| crystal | case | functional | remark | Drude effective mass for an equal density of holes in the rigid bands of the undoped host [m_e] | unscreened plasma energy of the undoped host in the rigid-band approximation at the same hole concentration [eV] |
|---|---|---|---|---|---|
| AlAs (F-43m) with Ge on 6.25% of the As sites (1.4×10²¹ cm⁻³) | periodic array of neutral dopants, at the undoped r2SCAN lattice, no spin-orbit coupling | TASK on r²SCAN geometries | the same calculation in HSE06 missed its lab check | 0.575 | 1.81 |